Relaxed structures from a DFT study of an ordered monolayer of the phosphonic acid C11H25O4P (R-PO(OH)2 → RPO3H* + H*, R = 11-hydroxyundecyl, H* on a surface anion) on bare AlN(10-10)

They can include metastable forms, forms that only their symmetry keeps from distorting, and reference structures, such as a clean host or a free molecule. Many lattices were held, and may come from another functional. Learned potentials proposed many of the starting structures, and made any amorphous part.

A slab (24 Al, 22 C, 50 H, 24 N, 8 O and 2 P atoms), relaxed in rev-vdW-DF2 with the first 24 atoms held:
130
Lattice="8.2133 4.3864 0 -2.3426 4.3864 0 0 0 48" pbc="T T F"
N 0.482 2.393 1
N 3.22 3.856 1
N 5.958 5.318 1
Al 1.306 0.851 1.201
Al 4.044 2.313 1.201
Al 6.782 3.775 1.201
Al -1.162 2.178 1.763
Al 1.576 3.64 1.763
N -2.057 3.853 1.84
Al 4.313 5.102 1.763
N 0.681 5.315 1.84
N 3.419 6.777 1.84
N -0.898 1.683 3.64
N 1.839 3.146 3.64
N 4.577 4.608 3.64
Al -0.01 0.019 3.68
Al 2.728 1.481 3.68
Al 5.466 2.944 3.68
Al 0.197 2.927 4.512
Al 2.935 4.389 4.512
N -0.699 4.605 4.535
Al 5.672 5.851 4.512
N 2.039 6.067 4.535
N 4.776 7.529 4.535
Al 1.372 0.75 6.349
N 0.465 2.42 6.328
Al 6.832 3.66 6.345
N 3.206 3.88 6.333
N 5.945 5.338 6.324
Al 4.105 2.203 6.355
Al 1.553 3.679 7.218
N -2.072 3.877 7.234
Al 4.302 5.128 7.222
Al 7.032 6.586 7.22
N 0.665 5.354 7.262
N 3.409 6.799 7.26
N 1.764 3.102 9.015
Al 8.192 4.41 9.014
N 4.682 4.608 9.01
N 7.306 6.065 9.028
Al 2.817 1.509 9.108
Al 3.094 7.233 9.107
H 2.196 3.908 9.51
H 3.778 4.657 9.518
Al 0.13 2.944 9.914
N -0.714 4.618 9.859
N 4.819 7.492 9.903
Al 5.715 5.843 9.971
N 2.052 6.048 10
H -0.824 4.904 10.846
H 4.63 7.817 10.866
O 6.067 5.209 11.615
O 0.203 2.638 11.654
Al 2.011 6.084 11.853
O 2.522 1.964 12.142
O 3.803 5.871 12.332
P 1.41 2.906 12.608
O 4.555 3.408 12.583
O 1.752 4.392 12.642
P 4.923 4.88 12.638
H -0.021 1.73 14.025
C 0.864 2.349 14.242
H 7.359 4.067 14.19
C 5.522 5.219 14.306
H 0.133 5.3 14.287
H 5.964 6.231 14.296
H 0.519 3.216 14.829
C 6.499 4.188 14.878
H 4.618 5.279 14.942
H 3.662 7.588 14.915
C 1.906 1.522 15.007
H 3.416 3.071 15.271
H 1.377 0.815 15.664
H 2.264 5.407 15.832
C 2.875 2.319 15.878
H -1.787 3.346 16.116
H 7.478 5.586 16.204
C 7.006 4.589 16.266
H 2.302 2.883 16.639
C 1.522 5.767 16.572
H 0.974 4.863 16.907
C 5.659 7.986 16.872
H 6.146 4.718 16.951
H 5.15 7.032 17.105
H 5.123 2.895 17.485
H 3.967 5.074 17.703
C 2.236 6.366 17.782
H 0.964 0.721 17.886
H -0.057 2.959 17.905
C -1.857 4.137 18.123
C 3.204 5.386 18.443
H 3.824 2.306 18.524
C -0.805 3.187 18.692
H 2.658 4.46 18.711
H 7.945 4.363 18.902
H 6.935 6.605 18.942
H 4.409 6.888 19.43
H 5.666 4.713 19.527
H 1.711 2.558 19.705
H 0.395 4.703 19.664
C 3.898 5.941 19.686
C -0.087 3.74 19.923
C 4.908 4.971 20.292
H 3.139 6.206 20.447
C 0.96 2.783 20.488
H 4.402 4.019 20.54
H 0.481 1.815 20.726
H -0.828 3.976 20.712
H 7.417 4.344 21.289
H 6.089 6.482 21.297
H 3.458 2.12 21.458
H 2.152 4.285 21.495
C 5.613 5.513 21.537
C 1.675 3.315 21.731
C 6.67 4.551 22.078
C 2.732 2.344 22.261
H 6.205 3.582 22.335
H 4.858 5.732 22.317
H 2.255 1.386 22.538
H 0.926 3.527 22.519
H -0.374 1.697 23.077
H 3.919 3.887 23.22
C 7.402 5.096 23.298
C 3.497 2.897 23.456
O -2.044 4.271 23.699
O 2.287 6.472 23.826
H 5.815 7.788 23.962
H 6.694 5.226 24.143
H 1.954 5.594 24.091
H 2.816 3.021 24.323

A slab (24 Al, 22 C, 50 H, 24 N, 8 O and 2 P atoms), relaxed in rev-vdW-DF2 with the first 24 atoms held:
130
Lattice="8.2133 4.3864 0 -2.3426 4.3864 0 0 0 48" pbc="T T F"
N 0.482 2.393 1
N 3.22 3.856 1
N 5.958 5.318 1
Al 1.306 0.851 1.201
Al 4.044 2.313 1.201
Al 6.782 3.775 1.201
Al -1.162 2.178 1.763
Al 1.576 3.64 1.763
N -2.057 3.853 1.84
Al 4.313 5.102 1.763
N 0.681 5.315 1.84
N 3.419 6.777 1.84
N -0.898 1.683 3.64
N 1.839 3.146 3.64
N 4.577 4.608 3.64
Al -0.01 0.019 3.68
Al 2.728 1.481 3.68
Al 5.466 2.944 3.68
Al 0.197 2.927 4.512
Al 2.935 4.389 4.512
N -0.699 4.605 4.535
Al 5.672 5.851 4.512
N 2.039 6.067 4.535
N 4.776 7.529 4.535
Al 1.369 0.749 6.346
N 0.459 2.417 6.335
Al 6.836 3.661 6.347
N 3.201 3.879 6.327
N 5.953 5.342 6.33
Al 4.103 2.206 6.352
Al 1.55 3.678 7.212
N -2.066 3.88 7.238
Al 4.298 5.132 7.205
N 3.407 6.8 7.249
N 0.663 5.352 7.261
Al 7.034 6.583 7.253
N 1.758 3.102 9.006
Al 8.199 4.401 9.021
N 4.673 4.605 8.973
Al 2.801 1.502 9.094
N 7.312 6.059 9.089
Al 3.107 7.255 9.093
H 2.214 3.892 9.501
H 3.786 4.621 9.504
N -0.712 4.617 9.893
N 4.82 7.48 9.863
Al 0.15 2.95 9.959
Al 5.675 5.818 9.99
N 2.029 6.098 9.985
H -0.903 4.866 10.88
H 4.862 7.777 10.868
O 0.46 2.772 11.694
O 5.582 5.255 11.658
Al 1.997 6.105 11.796
O 2.264 4.446 12.441
O 2.697 1.96 12.463
O 5.301 8.407 12.511
O 5.327 2.928 12.625
P 1.637 3.055 12.659
P 6.169 4.25 12.714
H -0.886 3.899 14.148
H 3.878 5.739 14.096
C 1.019 2.867 14.329
C 5.87 4.954 14.349
H 6.363 5.943 14.33
H 0.597 1.845 14.356
C -0.003 3.896 14.817
H 3.925 4.108 14.781
H 0.44 4.905 14.763
C 4.42 5.097 14.805
H 1.909 2.863 14.986
H 6.44 4.315 15.05
H 2.378 6.614 15.927
H 0.029 0.247 16.191
C 4.314 5.694 16.208
H 4.869 6.653 16.238
H -0.86 2.57 16.299
C -0.426 3.586 16.257
H 2.307 4.986 16.615
C 2.873 5.938 16.653
H 1.362 1.21 16.835
C -1.421 4.582 16.844
H 0.476 3.55 16.903
H 4.818 5.029 16.939
H 3.188 3.092 17.786
H 5.693 3.091 18.095
C 2.773 6.533 18.057
H 6.792 5.249 18.189
C -1.858 4.232 18.267
H 5.93 7.597 18.28
C 3.681 2.413 18.511
H 0.762 5.854 18.481
H -0.109 1.848 18.832
C 7.682 5.213 18.848
H 3.264 5.851 18.78
H -0.967 4.192 18.926
H 1.66 3.949 19.611
C 3.588 3.019 19.911
H 4.163 3.964 19.941
H 5.335 5.884 20.191
H 1.578 2.337 20.327
H 6.812 3.845 20.282
C 7.24 4.864 20.269
C 2.15 3.285 20.352
H 4.08 2.344 20.64
H 6.648 6.869 20.826
H -0.084 0.433 20.931
C 6.226 5.847 20.85
H 0.106 4.824 21.373
C 2.031 3.914 21.741
H 2.595 4.866 21.76
H 0 3.231 22.132
C 0.578 4.176 22.139
H 3.946 6.642 22.139
H 5.335 4.495 22.289
C 5.785 5.505 22.274
H 2.523 3.264 22.49
C 4.791 6.517 22.842
H 6.67 5.441 22.937
H 5.269 7.507 22.944
H 1.081 1.427 23.182
C 0.424 4.837 23.504
H 1.053 5.748 23.563
O 1.394 0.754 23.816
H 3.812 5.074 24.126
C 4.231 6.098 24.188
H 0.757 4.152 24.302
O 3.199 7.044 24.552
H 5.033 6.087 24.95
H 2.879 6.82 25.444

A slab (24 Al, 22 C, 50 H, 24 N, 8 O and 2 P atoms), relaxed in rev-vdW-DF2 with the first 24 atoms held:
130
Lattice="-7.8182 1.4622 0 -0.3952 -5.8486 0 0 0 48" pbc="T T F"
N -2.651 -4.917 1
N -7.731 -1.993 1
N -4.993 -0.531 1
Al -6.907 -3.536 1.201
Al -4.17 -2.074 1.201
Al -1.432 -0.612 1.201
Al -1.557 -3.671 1.763
N -5.19 -3.458 1.84
N -2.452 -1.996 1.84
Al -6.638 -0.746 1.763
Al -3.9 0.716 1.763
N -7.532 0.928 1.84
N -1.293 -4.165 3.64
N -6.374 -1.241 3.64
N -3.636 0.221 3.64
Al -0.405 -5.829 3.68
Al -5.485 -2.905 3.68
Al -2.747 -1.443 3.68
Al -2.936 -4.384 4.512
N -6.57 -4.168 4.535
Al -0.198 -2.921 4.512
N -3.832 -2.706 4.535
N -1.094 -1.244 4.535
Al -5.279 0.003 4.512
N -2.669 -4.892 6.326
Al -6.849 -3.646 6.342
Al -4.112 -2.179 6.346
N -7.741 -1.968 6.325
Al -1.375 -0.717 6.343
N -5.007 -0.505 6.339
Al -4.306 -5.11 7.248
Al -1.57 -3.643 7.22
N -5.204 -3.431 7.249
Al -6.651 -0.729 7.247
N -7.544 0.949 7.242
N -2.469 -1.961 7.256
Al -0.408 -5.83 9.033
N -1.297 -4.167 8.996
Al -5.495 -2.899 9.043
Al -2.748 -1.426 9.059
N -6.381 -1.241 9.062
N -3.634 0.235 9.065
Al -2.926 -4.357 9.936
N -6.561 -4.187 9.893
N -3.837 -2.706 9.899
N -1.079 -1.273 9.906
Al -0.208 -2.953 9.953
Al -5.277 -0.006 9.985
H -6.698 -3.908 10.884
H -4.028 -2.447 10.886
H -1.123 -0.965 10.901
O -2.473 -4.611 11.601
O -7.978 -2.108 11.605
O -5.044 -0.54 11.631
P -1.12 -4.541 12.393
O -0.181 -0.102 12.478
O -5.059 -4.198 12.897
P -4.98 0.194 13.049
H -7.078 0.5 13.379
H -2.854 -0.769 13.483
O -6.357 -0.093 13.787
H -1.069 -2.753 13.947
H -4.203 -1.875 13.859
C -1.487 -3.773 13.978
H -2.589 -3.685 13.988
C -3.838 -0.837 13.985
H -6.669 -3.111 14.791
H -1.159 -5.62 15.059
C -0.995 -4.54 15.211
C -3.713 -0.48 15.472
C -7.357 -2.847 15.617
H -1.783 -1.436 15.62
H -3.375 0.567 15.58
H -7.2 -1.771 15.82
H -4.708 -0.538 15.951
H -1.637 -4.252 16.063
H -3.131 -2.45 16.13
C -2.735 -1.419 16.181
H -6.66 1.099 16.592
C -7.043 -3.675 16.864
H -4.877 -3.531 16.881
H -7.865 -3.538 17.598
C -5.727 -3.351 17.566
H -0.423 -1.874 17.602
C -2.428 -1.066 17.635
H -2.104 -0.009 17.697
H -5.699 -2.272 17.82
H -1.652 -3.021 18.149
C -1.336 -1.962 18.223
H -3.349 -1.145 18.246
H -5.182 0.59 18.565
C -5.552 -4.183 18.836
H -3.394 -4.074 18.981
H -6.427 -4.018 19.496
C -4.276 -3.904 19.627
H -6.813 -1.027 19.637
C -0.988 -1.645 19.676
H -0.65 -0.592 19.748
H -4.244 -2.836 19.92
H -0.246 -3.613 20.188
H -1.903 -1.718 20.297
C -7.728 -1.097 20.258
H -3.845 0.001 20.554
C -4.175 -4.786 20.869
H -2.016 -4.739 21.069
H -5.061 -4.609 21.511
H -5.43 -1.69 21.647
C -2.909 -4.603 21.707
C -7.382 -0.763 21.709
H -7.026 0.286 21.756
H -2.857 -3.566 22.093
H -6.693 -2.715 22.349
H -0.475 -2.265 22.335
C -6.315 -1.674 22.313
H -2.462 -0.78 22.445
C -2.481 0.245 22.862
H -0.749 -5.494 23.286
H -3.419 0.332 23.439
H -3.976 -2.251 23.522
C -5.877 -1.226 23.71
H -5.504 -0.187 23.653
C -1.71 -5.465 23.83
C -4.767 -2.105 24.275
H -1.763 -4.488 24.355
H -6.747 -1.209 24.393
H -5.157 -3.106 24.546
O -1.27 -0.7 24.768
H -2.18 -0.864 25.101
O -4.086 -1.517 25.404
H -4.74 -1.319 26.099

A slab (16 Al, 11 C, 25 H, 16 N, 4 O and 1 P atoms), relaxed in rev-vdW-DF2 with the first 16 atoms held:
73
Lattice="-5.0804 2.9243 0 -0.3952 -5.8486 0 0 0 48" pbc="T T F"
N -4.994 -0.531 1
N -2.256 0.931 1
Al -4.17 -2.074 1.201
Al -1.432 -0.612 1.201
Al -1.557 -3.671 1.763
N -2.452 -1.996 1.84
Al -3.9 0.716 1.763
N -4.794 2.39 1.84
N -1.293 -4.165 3.64
N -3.636 0.221 3.64
Al -0.405 -5.829 3.68
Al -2.747 -1.443 3.68
Al -2.936 -4.384 4.512
Al -0.198 -2.921 4.512
N -3.832 -2.706 4.535
N -1.094 -1.244 4.535
Al -4.112 -2.181 6.343
Al -1.375 -0.718 6.343
N -5.01 -0.507 6.329
N -2.267 0.959 6.331
N -2.461 -1.978 7.239
Al -3.919 0.746 7.222
Al -1.564 -3.655 7.253
N -4.815 2.428 7.258
Al -2.749 -1.435 9.022
N -3.642 0.222 8.999
Al -0.411 -5.823 9.068
N -1.293 -4.161 9.085
N -3.818 -2.716 9.892
N -1.091 -1.265 9.898
Al -2.563 1.454 9.939
Al -5.255 0.009 9.968
H -3.856 -2.424 10.892
H -1.321 -1.061 10.894
O -4.81 -0.293 11.643
O -2.562 0.911 11.598
P -3.423 -0.152 12.398
O -2.708 -1.471 12.469
H -2.629 -3.694 13.675
H -4.637 1.321 13.809
C -3.766 0.66 13.974
C -2.563 1.474 14.477
H -4.079 -0.114 14.697
H -1.713 0.797 14.69
H -1.929 -1.94 15.188
H -4.195 -2.943 15.517
C -3.279 -3.535 15.713
C -2.137 -2.581 16.067
H -1.211 -3.166 16.244
H -3.118 1.663 16.578
H -1.102 -0.077 16.76
H -3.354 -1.131 17.118
C -2.423 -1.709 17.289
C -1.284 -0.745 17.624
H -0.347 -1.32 17.759
H -2.627 -2.356 18.165
H -0.606 -4.138 18.323
H -2.474 0.683 18.735
C -1.541 0.101 18.871
C -0.785 -4.797 19.195
H -4.938 -2.458 19.338
H -1.723 -0.568 19.734
H -4.869 0.64 19.754
H -1.975 -3.387 20.334
C -1.016 -3.933 20.436
C -4.962 -0.003 20.647
H -4.006 -0.552 20.744
H -1.1 -4.589 21.324
H -1.048 -1.523 21.82
C -5.151 0.891 21.864
H -3.29 1.553 21.926
O -4.18 1.953 21.929
H -5.133 0.29 22.794

A slab (16 Al, 11 C, 25 H, 16 N, 4 O and 1 P atoms), relaxed in rev-vdW-DF2 with the first 16 atoms held:
73
Lattice="5.4756 2.9243 0 -2.3426 4.3864 0 0 0 48" pbc="T T F"
N 0.482 2.393 1
N 3.22 3.856 1
Al 1.306 0.851 1.201
Al 4.044 2.313 1.201
Al -1.162 2.178 1.763
Al 1.576 3.64 1.763
N -2.057 3.853 1.84
N 0.681 5.315 1.84
N -0.898 1.683 3.64
N 1.839 3.146 3.64
Al -0.01 0.019 3.68
Al 2.728 1.481 3.68
Al 0.197 2.927 4.512
Al 2.935 4.389 4.512
N -0.699 4.605 4.535
N 2.039 6.067 4.535
Al 1.357 0.741 6.343
Al 4.106 2.21 6.344
N 0.459 2.414 6.331
N 3.215 3.887 6.334
Al 1.561 3.662 7.216
N 0.667 5.339 7.226
Al -1.174 2.204 7.263
N -2.074 3.886 7.272
Al 2.723 1.486 9.013
N 1.834 3.143 8.997
Al -0.014 0.033 9.079
N -0.9 1.697 9.093
Al 2.908 4.377 9.94
N -0.686 4.599 9.901
N 2.037 6.05 9.891
Al 0.222 2.945 9.969
H -0.7 4.912 10.896
H 1.788 6.238 10.885
O 2.929 3.838 11.603
O 0.65 2.671 11.653
P 2.049 2.784 12.391
O 0.394 5.832 12.412
H 2.631 5.431 13.563
C 1.759 3.52 14.018
H 0.731 3.92 14.01
H 3.787 4.294 14.271
C 2.744 4.655 14.338
H 1.816 2.706 14.762
H 5.327 2.919 15.121
H -1.106 3.46 15.711
C 2.5 5.285 15.708
H 1.42 5.508 15.819
C 3.295 6.578 15.897
H 2.75 4.565 16.512
H 0.19 1.957 16.686
H 1.719 1.187 17.129
C 3.124 7.201 17.281
C 0.65 1.261 17.415
H 4.386 2.909 17.51
H 3.535 6.514 18.046
H 0.628 3.924 18.183
H 2.202 3.23 18.58
C 0.545 1.861 18.817
C 1.144 3.263 18.907
H -0.517 1.888 19.131
H 1.059 1.194 19.538
H 1.134 5.939 19.586
H 2.72 5.252 19.996
C 1.077 3.89 20.299
C 1.662 5.302 20.319
H 0.023 3.914 20.642
H 1.623 3.255 21.021
H 5.271 2.992 21.296
O 4.358 2.964 21.641
C 1.597 5.973 21.684
H 2.9 1.617 22.053
H 2.197 5.403 22.419

A slab (16 Al, 11 C, 25 H, 16 N, 4 O and 1 P atoms), relaxed in rev-vdW-DF2 with the first 16 atoms held:
73
Lattice="-5.0804 2.9243 0 -0.3952 -5.8486 0 0 0 48" pbc="T T F"
N -4.994 -0.531 1
N -2.256 0.931 1
Al -4.17 -2.074 1.201
Al -1.432 -0.612 1.201
Al -1.557 -3.671 1.763
N -2.452 -1.996 1.84
Al -3.9 0.716 1.763
N -4.794 2.39 1.84
N -1.293 -4.165 3.64
N -3.636 0.221 3.64
Al -0.405 -5.829 3.68
Al -2.747 -1.443 3.68
Al -2.936 -4.384 4.512
Al -0.198 -2.921 4.512
N -3.832 -2.706 4.535
N -1.094 -1.244 4.535
Al -4.113 -2.18 6.344
Al -1.374 -0.719 6.343
N -5.005 -0.503 6.332
N -2.272 0.955 6.329
Al -1.576 -3.64 7.222
N -4.804 2.409 7.241
N -2.471 -1.957 7.258
Al -3.907 0.732 7.253
Al -0.41 -5.821 9.025
N -1.301 -4.163 8.998
Al -2.75 -1.434 9.068
N -3.634 0.227 9.085
Al -0.217 -2.937 9.943
N -3.831 -2.722 9.896
N -1.079 -1.256 9.903
Al -2.915 -4.371 9.965
H -4.047 -2.502 10.889
H -1.118 -0.96 10.902
O -2.478 -4.644 11.643
O -5.262 -0.596 11.588
P -1.094 -4.526 12.41
O -0.04 -0.019 12.542
H -2.101 -2.777 13.613
H -4.566 0.259 13.818
C -1.439 -3.606 13.924
H -2.024 -4.246 14.607
C -5.243 -0.141 14.593
H -4.347 -2.1 14.899
H -2.478 -0.519 15.141
H -0.439 -2.197 15.214
C -4.516 -1.165 15.467
C -3.183 -0.624 15.99
H -5.165 -1.436 16.323
H -3.336 0.401 16.386
H -2.376 -2.509 16.693
H -0.527 -0.766 16.75
C -2.543 -1.483 17.079
C -1.224 -0.91 17.598
H -3.252 -1.591 17.923
H -1.406 0.104 18.008
H -0.387 -2.793 18.261
H -3.61 1.816 18.269
C -0.548 -1.772 18.664
C -4.292 1.724 19.136
H -4.844 -3.089 19.5
H -1.226 -1.889 19.53
H -2.023 -4.23 19.739
H -3.448 -0.128 19.866
C -3.606 0.907 20.233
C -2.656 -4.338 20.642
H -2.809 -3.32 21.045
H -4.268 0.834 21.116
H -5.19 -1.556 21.185
H -1.371 -0.354 21.312
C -1.5 0.687 21.674
O -0.624 -4.583 22.008
H -2.057 0.638 22.622

A slab (16 Al, 11 C, 25 H, 16 N, 4 O and 1 P atoms), relaxed in rev-vdW-DF2 with the first 16 atoms held:
73
Lattice="5.4756 2.9243 0 -2.3426 4.3864 0 0 0 48" pbc="T T F"
N 0.482 2.393 1
N 3.22 3.856 1
Al 1.306 0.851 1.201
Al 4.044 2.313 1.201
Al -1.162 2.178 1.763
Al 1.576 3.64 1.763
N -2.057 3.853 1.84
N 0.681 5.315 1.84
N -0.898 1.683 3.64
N 1.839 3.146 3.64
Al -0.01 0.019 3.68
Al 2.728 1.481 3.68
Al 0.197 2.927 4.512
Al 2.935 4.389 4.512
N -0.699 4.605 4.535
N 2.039 6.067 4.535
Al 1.357 0.741 6.343
Al 4.106 2.209 6.343
N 0.459 2.414 6.332
N 3.215 3.886 6.332
Al 1.563 3.663 7.216
N 0.668 5.339 7.225
Al -1.176 2.202 7.261
N -2.074 3.885 7.269
Al 2.726 1.485 9.011
N 1.84 3.144 8.999
Al -0.016 0.031 9.076
N -0.904 1.694 9.092
N -0.685 4.594 9.891
N 2.038 6.052 9.889
Al 0.221 2.941 9.955
Al 2.907 4.38 9.951
H -0.699 4.906 10.886
H 1.784 6.227 10.887
O 0.649 2.641 11.633
O 2.9 3.879 11.635
P 2.043 2.773 12.375
O 0.426 5.84 12.359
H 0.865 4.172 13.838
C 1.661 3.426 14.003
H 3.232 4.905 14.147
H 4.536 2.816 14.208
H 1.241 2.581 14.577
C 2.839 4.064 14.745
C 3.98 3.116 15.116
H 3.564 2.18 15.539
H -1.111 4.101 15.614
H -0.2 1.806 15.727
H 2.437 4.512 15.673
C 4.926 3.761 16.127
C -1.689 4.371 16.52
H 4.354 4.015 17.042
H 3.434 6.339 16.952
H 1.985 1.604 17.064
H 0.987 3.862 17.19
C -0.775 5.073 17.525
C 0.367 4.204 18.041
H 0.963 1.036 18.384
H -0.048 3.282 18.494
H 1.65 5.85 18.598
H 2.996 3.71 18.675
C 1.254 4.922 19.058
C 2.423 4.072 19.551
H 5.077 3.623 19.939
H 0.639 5.25 19.919
H 3.712 5.75 19.993
H 2.041 3.163 20.053
C 3.369 4.821 20.492
C 4.587 3.99 20.865
H 0.091 2.697 21.386
H 4.288 3.105 21.45
H 2.839 5.131 21.41
O 0.061 1.767 21.68

A slab (40 Al, 22 C, 50 H, 40 N, 8 O and 2 P atoms), relaxed in rev-vdW-DF2 with the first 40 atoms held:
162
Lattice="-13.2937 -1.4621 0 -0.3952 -5.8486 0 0 0 48" pbc="T T F"
N -5.389 -6.379 1
N -13.207 -4.917 1
N -2.651 -4.917 1
N -10.469 -3.455 1
N -7.731 -1.993 1
Al -12.383 -6.46 1.201
Al -9.645 -4.998 1.201
Al -6.907 -3.536 1.201
Al -4.17 -2.074 1.201
Al -1.432 -0.612 1.201
N -10.665 -6.383 1.84
Al -4.295 -5.133 1.763
N -7.927 -4.92 1.84
Al -12.113 -3.671 1.763
Al -1.557 -3.671 1.763
N -5.19 -3.458 1.84
Al -9.376 -2.209 1.763
N -13.008 -1.996 1.84
N -2.452 -1.996 1.84
Al -6.638 -0.747 1.763
N -4.031 -5.627 3.64
N -11.849 -4.165 3.64
N -1.293 -4.165 3.64
N -9.112 -2.703 3.64
N -6.374 -1.241 3.64
Al -10.961 -5.829 3.68
Al -0.405 -5.829 3.68
Al -8.223 -4.367 3.68
Al -5.485 -2.905 3.68
Al -2.747 -1.443 3.68
N -12.045 -7.092 4.535
Al -5.674 -5.846 4.512
N -9.308 -5.63 4.535
Al -2.936 -4.384 4.512
N -6.57 -4.168 4.535
Al -10.754 -2.921 4.512
Al -0.198 -2.921 4.512
N -3.832 -2.706 4.535
Al -8.017 -1.459 4.512
N -1.094 -1.244 4.535
Al -12.331 -6.565 6.345
N -5.394 -6.358 6.324
N -13.232 -4.893 6.333
N -2.653 -4.891 6.331
Al -6.851 -3.637 6.341
N -10.483 -3.44 6.325
Al -4.1 -2.183 6.343
N -7.748 -1.961 6.344
Al -1.373 -0.725 6.346
Al -9.586 -5.118 6.356
Al -7.037 -6.554 7.217
N -10.695 -6.368 7.239
Al -4.299 -5.105 7.214
N -7.926 -4.88 7.245
Al -12.13 -3.649 7.228
N -5.199 -3.428 7.235
Al -9.409 -2.191 7.23
Al -1.563 -3.658 7.269
N -13.031 -1.964 7.253
N -2.459 -1.978 7.263
N -4.026 -5.618 8.994
N -11.856 -4.159 9.003
Al -5.476 -2.922 9.03
Al -10.937 -5.812 9.072
Al -0.397 -5.835 9.058
Al -8.25 -4.395 9.086
N -1.294 -4.169 9.113
N -9.12 -2.724 9.066
Al -2.747 -1.429 9.055
N -6.354 -1.256 9.05
Al -8.085 -1.343 9.698
N -12.031 -7.116 9.899
Al -5.655 -5.844 9.915
N -9.304 -5.645 9.865
N -6.561 -4.179 9.892
N -3.824 -2.714 9.901
N -1.087 -1.261 9.932
Al -13.452 -4.386 9.983
Al -2.957 -4.401 9.98
Al -10.765 -2.961 9.972
H -12.196 -6.833 10.884
H -6.573 -3.938 10.905
H -4.047 -2.46 10.884
H -1.213 -0.958 10.917
O -5.248 -6.211 11.582
O -12.921 -4.73 11.626
O -3.028 -4.979 11.652
O -10.726 -3.435 11.658
P -4.419 -5.134 12.427
P -12.006 -3.782 12.537
O -5.153 -3.827 12.519
H -10.787 -6.56 12.653
O -12.732 -2.556 12.989
H -3.12 -1.989 12.99
H -9.464 -5.444 13.052
C -10.374 -5.924 13.456
H -8.899 -2.701 13.607
H -1.752 -1.039 13.621
C -2.786 -1.36 13.836
C -11.4 -4.852 13.851
C -4.092 -5.981 13.965
H -7.626 -1.57 14.115
H -1.806 -3.909 14.212
H -5.091 -6.271 14.337
H -12.294 -5.333 14.282
C -8.582 -2.033 14.433
H -10.982 -4.187 14.629
C -10.038 -6.801 14.663
H -3.681 -5.252 14.681
H -7.609 -4.674 14.81
H -10.577 -1.438 15.005
C -1.735 -3.285 15.127
H -0.754 -2.779 15.064
C -2.82 -2.212 15.108
H -3.822 -2.676 15.205
H -0.696 -5.8 15.395
H -6.346 -3.568 15.359
H -9.703 -6.151 15.496
C -7.338 -3.98 15.631
C -8.366 -2.851 15.709
H -9.34 -3.28 16.019
H -2.696 -1.557 15.991
H -6.034 -0.729 16.148
H -12.964 -6.16 16.312
C -0.644 -5.225 16.341
C -1.761 -4.182 16.367
H -2.743 -4.687 16.457
H -12.442 -3.342 16.464
H -8.069 -2.16 16.525
H -5.214 -5.457 16.794
C -6.223 -5.873 16.979
C -7.256 -4.749 16.954
H -8.25 -5.172 17.19
H -1.68 -3.561 17.28
H -11.414 -2.215 17.345
H -11.163 -5.24 17.373
C -12.359 -2.791 17.422
H -5.014 -2.623 17.427
C -0.235 -0.349 17.522
H -1.187 -0.912 17.558
H -7.035 -4.036 17.773
H -3.786 -1.565 18.142
H -10.117 -4.191 18.35
C -4.81 -1.956 18.285
H -9.676 -1.375 18.336
C -5.815 -0.803 18.297
C -11.066 -4.756 18.365
H -0.574 -5.634 18.473
H -6.831 -1.186 18.509
H -13.185 -4.373 18.646
C -12.243 -3.798 18.568
H -5.969 -5.954 19.122
O -9.891 -6.768 19.181
C -10.969 -5.846 19.426
O -3.89 -3.861 19.403
H -11.931 -6.39 19.504
H -12.124 -3.259 19.527
C -4.843 -2.789 19.552
H -5.861 -3.195 19.714
H -3.919 -4.417 20.201
H -10.754 -5.407 20.413
H -4.586 -2.162 20.43
